{"formula": "adsorbate-free Pt(111)", "case": "O atom (bonded to O, and to Pt of the surface) of intact adsorbed O2, coverage 0.94 per nm²", "xc": "r²SCAN+rVV10", "r(O-O) [angstrom]": 1.39, "adsorbate–surface O–Pt bond length [angstrom]": 2.00, "vertical offset Δz from the highest non-H atom of the pre-adsorption surface [angstrom]": 1.8}
{"formula": "adsorbate-free Ir(111)", "case": "N atom (in a molecule with no bond to the surface; bonded to H and 2 Si) of intact adsorbed SiMe3(NHSiMe3), coverage 0.98 per nm²", "xc": "r²SCAN+rVV10", "remark": "at best metastable, as a reacted form is lower", "bond length d(N-H) [angstrom]": 1.02, "shortest N-Si bond distance [angstrom]": 1.73, "largest bonded N–Si distance [angstrom]": 1.74, "vertical offset Δz from the highest non-H atom of the pre-adsorption surface [angstrom]": 3.6}
{"formula": "reaction Al(N(CH₃)₂)2(EtCp)* → Al(N(CH₃)₂)2* + (EtCp)* on Al-terminated NiAl(100)", "xc": "RPBE//rev-vdW-DF2", "remark": "this method puts whole depositions too far uphill; an adsorbate's ring lies on the surface, and has nearly left its metal", "reaction energy with each species adsorbed separately [eV]": -0.92}
{"formula": "Al(C2H5)3 adsorbed on Al-terminated γ-TiAl(110) precovered with 2.9 CH3CH(CH3)O per nm²", "case": "1.37 nm² cell", "xc": "RPBE//rev-vdW-DF2", "remark": "the same calculation in rev-vdW-DF2 missed its lab check on clean surfaces; it may split as it lands; an adsorbed state may be short-lived; it binds differently on the clean surface", "ΔΔE_ads vs. clean surface (positive = weaker binding) [eV]": 0.99}
{"formula": "amorphous In-Zn oxide (In:Zn = 2:1)", "case": "In atom (with a share of the trapped electrons; neighbours O at 2.16, 2.16, 2.29 and 2.34 Å; nearest metal In at 3.08 Å; 2.77 Å from the defect) at interstitial H (charge -1; as a hydroxyl; nearest metals Zn at 2.3 Å, In at 2.5 Å, In at 2.7 Å, In at 2.8 Å and In at 2.9 Å)", "xc": "LAK ΔSCF on r²SCAN geometries", "remark": "not checked against measurements; a learned potential made the glass; it may ionize in a larger cell; metals trap two of the electrons, and in HSE06 such forms are almost never as stable as charge +1; without the cell's charged background, about 0.2 eV higher per unit of positive charge", "In 3d core-level shift (CLS) from the mean In binding energy in the pristine film [eV]": -0.21}
{"formula": "amorphous Ga-Zn oxide (Ga:Zn = 2:1)", "case": "O atom (bonded to 2 Ga and 1 Zn; 3.77 Å from the defect) at an O vacancy (charge 0; the missing O was bonded to 2 Ga and 1 Zn; nearest metals Ga at 1.5 Å, Ga at 1.6 Å, Zn at 2.4 Å, Zn at 3.1 Å and Ga at 3.2 Å)", "xc": "LAK on r²SCAN geometries", "remark": "such values missed their lab check; a learned potential made the glass", "¹⁷O quadrupolar coupling constant C_Q [MHz]": 5.06}
{"formula": "the gas-phase ligand exchange TiH3Br + BH3 → TiH4 + BH2Br", "xc": "ωB97X-D3(BJ)", "length of the newly formed Ti–H bond in the first product [angstrom]": 1.69, "Mayer bond index for the Ti-H bond formed in the first product": 0.97, "Hirshfeld atomic charge of titanium in product 1 [e]": 0.57, "B-Br bond length in the second product (bond formed by the reaction) [angstrom]": 1.89, "MBO of the newly formed B–Br bond in product 2": 1.34, "B Hirshfeld charge (product 2) [e]": 0.15}
{"formula": "nitrogen dangling bond with three Ga neighbours plus an added H atom, near the interface of Si₃N₄ grown on the polar faces of GaN", "case": "1.0 Å into the GaN from interface 2, the N face, (000-1), of GaN against Si3N4", "xc": "DFT (r2SCAN)", "remark": "one site in one model; a lower structure may be missing; not checked against measurements", "passivation energy referenced to molecular H₂ (negative = exothermic, EF at mid-gap of GaN) [eV]": -2.09}
{"formula": "diamond (C)", "case": "carbon vacancy adjacent to a substitutional sulfur atom (Va(C)–S(C)), charge -1, spin 1/2, about D3d symmetry, nucleus: C with 4 C at 1.54 to 1.55 Å, 3.18 Å from the atom with the most spin, mean of 6 alike", "xc": "hybrid DFT (HSE06)", "¹³C hyperfine tensor eigenvalue with the smallest absolute value [MHz]": 6.28, "principal ¹³C hyperfine coupling constant of intermediate magnitude [MHz]": 6.47, "largest-magnitude principal component of the carbon-13 HFC tensor [MHz]": 7.86, "core polarisation term of the ¹³C isotropic HFCC [MHz]": -0.10}
{"formula": "trigonal Nb₂N", "sg": "P-31m", "case": "vacancy-mediated germanium diffusion, on Nb's site, paired with a vacancy of Nb", "xc": "optB86b-vdW on r²SCAN geometries", "remark": "not checked against measurements", "vacancy–solute binding energy, positive for attraction [eV]": 0.79}
{"formula": "monoclinic Ga₂O₃", "case": "vacant gallium site adjacent to substitutional fluorine on the oxygen site (Va(Ga)–F(O)), on the Ga site with 4 O neighbours at a mean 1.84 Å and the O site with 3 Ga neighbours at a mean 1.91 Å, net spin 1 μB at charge -1 and 0 μB at charge -2, in a metastable form at charge -1", "xc": "DFT (r2SCAN)", "remark": "such energies were too low in their lab check", "Eem for electron capture at q = -1 (vertical, if radiative) [eV]": 1.20}
{"formula": "orthorhombic TiSi₂", "sg": "Cmcm", "case": "diffusion of interstitial chlorine, on the way Cl takes a site of Si and pushes that atom out, at the highest saddle for diffusion within the (010) plane, Cl next to 4 Si and 1 Ti, host Si displaced off the lattice sites", "xc": "DFT (r2SCAN)", "minimum Cl-Si distance [angstrom]": 2.11, "minimum Cl-Ti distance [angstrom]": 2.24, "d(Cl–V_Si) with the vacancy at the nearest ideal Si site [angstrom]": 1.07, "Cl jump distance [angstrom]": 2.23}
{"formula": "hydroxylated (0001) slab of hexagonal La₂O₃ (OH coverage: 10.0 nm⁻²)", "case": "C atom (in C4H12N2Zr; bonded to 3 H and N; one of 4 alike) of the adsorbed product of the step O-H* + O-Zr(NMe2)3* → (O)2Zr(NMe2)2* + HNMe2 (earlier: Zr(NMe2)4 binds at O-H and loses NMe2 as HNMe2), coverage 0.83 per nm²", "xc": "r²SCAN ΔSCF on r²SCAN+rVV10 geometries", "remark": "not checked against measurements; one of several forms of this termination; the surface is metastable, as it has a lower form; the product may have lower forms; a little less sure, as it converged slowly", "ΔEB(C 1s) referenced to the mean of 8 C atoms bonded to 3 H and N in gas-phase TDMAZ [eV]": -1.74, "final-state (screening) component of the C 1s core-level shift relative to C bonded to 3 H and one N neighbour in gaseous tetrakis(dimethylamido)zirconium, averaged over 8 such atoms [eV]": -0.89}
{"formula": "wet-etch step in which aqueous OH⁻ breaks the Ge-O bond of the GeO₂ cluster model Ge(OH)₃-OGe(OH)₃", "case": "6 further explicit waters, etchant at 1 mol/L, associative path", "xc": "ωB97M-V/SMD//B3LYP-D4", "remark": "this method missed its lab check", "G(reactant complex) − G(separated reactants) at 25 °C [kJ mol⁻¹]": -21.3, "first transition-state free energy with respect to infinitely separated reactants (germanium–oxygen bond formation and hydrogen transfer, 25 °C) [kJ mol⁻¹]": -16.1, "free energy of the adduct intermediate relative to the isolated reactants at 25 °C [kJ mol⁻¹]": -31.6, "ΔG_TS2 relative to the free reactants (Ge-O breaking, T = 25 °C) [kJ mol⁻¹]": -8.4, "Gibbs free energy of the product complex relative to the separated reactants at 25 °C [kJ mol⁻¹]": -21.9}
{"formula": "the reaction SiH3N(CH3)2* → SiH2N(CH3)2* + H* on Co/Si-terminated CoSi(100) precovered with 3.4 CH2CHCH2 per nm²", "case": "1.17 nm² cell", "xc": "harmonic transition-state theory on rev-vdW-DF2", "remark": "this method missed its lab check on clean surfaces' barriers; the barrier may be too high, as the path starts above the reactants' lowest state; the layer rearranges into a higher form than its reference, and a lower one may exist; may be too fast, as any rise to the separated fragments isn't counted", "log10 of the reactive sticking probability at 300 °C, assuming no blocking by the layer": -2.0}
{"formula": "extra Ir atom in amorphous SiOₓ with x = 1.75", "case": "charge +1, Fermi level at mid-gap, mean over cells' lowest sites", "xc": "DFT (r2SCAN)", "remark": "not checked against measurements; the glass is a bond-switching model", "solution energy relative to bulk Ir [eV]": 3.13, "insertion energy relative to an isolated Ir atom [eV]": -3.98}
{"formula": "amorphous In-Ga-O with In:Ga = 1:1", "case": "Ga atom (bonded to 5 O; 3.34 Å from the defect) at an O vacancy with one H 2.1 Å away (charge -1; as H on metal; the missing O was bonded to 1 In and 2 Ga; the metals nearest to the vacant site are Ga at 1.4 Å, In at 1.7 Å, Ga at 2.5 Å, Ga at 3.4 Å and Ga at 3.4 Å)", "xc": "HSE06 on r²SCAN geometries", "remark": "such values missed their lab check; a learned potential made the glass; the structure isn't a minimum in HSE06; metals trap two of the electrons, and in HSE06 such forms are almost never as stable as charge +1", "quadrupole interaction constant C_Q of the ⁷¹Ga nucleus [MHz]": -8.0}
{"formula": "hexagonal WC", "sg": "P-6m2", "case": "vacancy-mediated tin diffusion, on W's site, paired with a vacancy of W, rich limits set by the pure elements or spontaneous vacancies, ignoring other compounds", "xc": "optB86b-vdW on r²SCAN geometries", "remark": "the same calculation in r2SCAN missed its lab check; diffusion in real samples may be far faster", "W-rich activation energy for diffusion via equilibrium vacancies [eV]": 9.79, "C-rich activation energy for diffusion via equilibrium vacancies [eV]": 9.30}
{"formula": "tetragonal WSi₂", "sg": "I4/mmm", "case": "substitutional yttrium on the silicon site (Y(Si))", "xc": "optB86b-vdW on r²SCAN geometries", "remark": "not checked against measurements; may not be converged with the cell's size", "heat of solution of yttrium (references: bulk Y and bulk Si) [eV]": 3.08}
{"formula": "4H-SiC", "case": "substitutional magnesium on the silicon site adjacent to carbon on the silicon site (Mg(Si)–C(Si)), 4H polytype, charge -1, spin 1/2, on the quasi-cubic site of Si and the quasi-cubic site of Si, about C1 symmetry, nucleus: C with 4 C at 1.57 to 1.67 Å, part of the defect, 1.57 Å from the atom with the most spin", "xc": "hybrid DFT (HSE06)", "¹³C hyperfine tensor eigenvalue with the smallest absolute value [MHz]": -18.7, "principal ¹³C hyperfine coupling constant of intermediate magnitude [MHz]": -21.9, "largest-magnitude principal component of the carbon-13 HFC tensor [MHz]": -23.4, "core polarisation term of the ¹³C isotropic HFCC [MHz]": 1.33}
{"formula": "the reaction CCC* → C2* + C* on Al/Co-terminated CoAl(110)", "xc": "harmonic transition-state theory on RPBE//rev-vdW-DF2", "remark": "the program warned about an electronic state", "log₁₀(k_−1/s⁻¹), reverse step, per site with θ = 1 for each reacting adsorbate, T = 300 °C": 2.1}
{"formula": "aqueous oxidation of the Si-Ge bond of SiH-Ge at a corner of a ten-atom cage cut from silicon and capped with H, as on a (111) face, with Si elsewhere (a cluster model of SiGe) by peracetic acid", "case": "3 further explicit waters, etchant at 1 mol/L, one-step oxidation", "xc": "LC-ωPBE-D3(BJ)/SMD//B3LYP-D4", "remark": "this method missed its lab check; ωB97M-V's barriers for Ge and SiGe are far above those from measured etch rates", "ΔG‡ at 25 °C (maximum rise in G from the reactants or any prior minimum) [kJ mol⁻¹]": 140.9, "common logarithm of the transition-state theory (TST) rate per bond per second in 1 molar etchant at 25 °C": -11.9}
{"formula": "adsorbate-free W(110)", "case": "C atom (in C4H10O2P; bonded to 2 H, C and P) of reacted BuPO3H2 (split into C4H10O2P (on W) and OH (on W)), coverage 0.67 per nm²", "xc": "r²SCAN ΔSCF on r²SCAN+rVV10 geometries", "remark": "not checked against measurements; other products may be lower", "core-level C 1s binding-energy shift (relative to C bonded to 2 H, C and P in gaseous BuPO3H2, after adding the adsorbate-free surface's work function) [eV]": -1.13, "initial-state part of the C 1s shift (relative to C bonded to 2 H, C and P in gaseous BuPO3H2, after adding the adsorbate-free surface's work function) [eV]": 1.05, "final-state (screening) part of the C 1s shift (relative to C bonded to 2 H, C and P in gaseous BuPO3H2, after adding the adsorbate-free surface's work function) [eV]": -2.18}
{"formula": "ferroelectric LiTaO₃", "case": "substitutional calcium on the tantalum site (Ca(Ta))", "xc": "DFT (r2SCAN)", "number of unpaired spins in charge state +1": 0.0, "number of unpaired spins in charge state -2": 1, "number of unpaired spins in charge state -3": 0.0}